hexagonal intermetallic HfCu2Al (P6_3/mmc, #194), silicon incorporated on the aluminum sublattice (SiAl), on 1 of 8 sublattice sites / vdW-DF3-opt1 / DOS within ~0.4 eV of E_F 0.356 states/eV per atom
trigonal MgZn2SeTe2 (P3m1, #156), neutral interstitial hydrogen atom (H_{i}), 24-atom simulation cell / PBEsol (remark: doubtful) / net μ_spin per cell 0.201 μ_B / largest on-site spin moment 0.028 μ_B
trigonal GaAlSeS (P-3m1, #164), neutral gallium-on-aluminum antisite (GaAl), pure-element reservoirs, 32-atom supercell / LDA / formation energy 0.31 eV
monoclinic scandium gallium aluminum nitride (ScGa3Al3N7) (Cm, #8), phosphorus incorporated on the nitrogen sublattice (PN) (site 3 of 7), on 1 of 21 sublattice sites / r2SCAN (remark: doubtful: the cell isn't fully relaxed) / substitution energy E_sub 3.12 eV
BeCuGaSe3 (Cm), (010) surface, 7.7 Å film / r2SCAN / VBM depth below vacuum 5.41 eV
tetragonal potassium silver carbide (KAgC2) (P4/mmm, #123), (110) surface plane, thickness t = 9.0 Å / HSE06 / calculated band gap 3.50 eV
triclinic Pt5Se7STe2 (P-1, #2), two widely spaced dopants / HSE06+D3(BJ) (remark: doubtful: it includes the strain energy of another functional's geometry) / defect pairing energy (negative when pairing is favourable) -0.011 eV
monoclinic titanium manganese selenide (TiMnSe4) (C2/m, #12) / HSE06 / largest on-site spin moment 3.719 μ_B
AgAlO2 (I-42d), (110) surface, 10.5 Å film / HISS (remark: doubtful: it includes the strain energy of another functional's geometry) / E_surf 1.47 J/m²
orthorhombic Pd7SiAl8 (Cmmm, #65), intermediate defect pair / PBEsol / DOS within ~0.4 eV of E_F 0.273 states/eV per atom
rhombohedral gallium lead bromide (Ga2PbBr6) (R3, #146) / MACE-MPA-0+D3(BJ) (machine-learned potential) / formation energy -1.08 eV per atom
tetragonal zirconium niobium vanadium germanide (ZrNbV2Ge2) (P4mm, #99), hafnium incorporated on the niobium sublattice (Hf_{Nb}), on 1 of 4 sublattice sites / SCAN / DOS within ~0.4 eV of E_F 0.458 states/eV per atom
Sc3Pd2NiSn3 (P31m) / r2SCAN / DOS within ~0.4 eV of E_F 0.348 states/eV per atom
Sc4Co2Cu (R-3m) / PBEsol / formation energy -0.25 eV per atom
hexagonal silver selenide (Ag5Se) (P-62m, #189), (10-10) surface plane, thickness t = 4.4 Å / HSE06 / calculated band gap 0.00 eV
tetragonal intermetallic CoPt2Pd (P4/mmm, #123), manganese incorporated on the palladium sublattice (MnPd), on 1 of 8 sublattice sites / r2SCAN / DOS within ~0.4 eV of E_F 0.874 states/eV per atom / spin polarization near E_F -39.20 % / net μ_spin per cell 28.49 μ_B / largest on-site spin moment 4.201 μ_B